{"formula": "monoclinic HfO2", "case": "defect pair of a Nb dopant on a Hf site and a Zr dopant on a Hf site, charge 0, spin 1/2, about C1 symmetry, nucleus: Nb with 7 O at 2.00 to 2.26 Å, part of the defect and with the most spin", "xc": "DD-PBE0 on HSE06 geometries", "remark": "transition-metal guests' couplings missed their lab check; much of the isotropic part may be the PAW potential's error; the PAW potential put a test molecule's isotropic part far off; the orbital term is left out, and may be large", "isotropic part of the ⁹³Nb hyperfine tensor [MHz]": -240}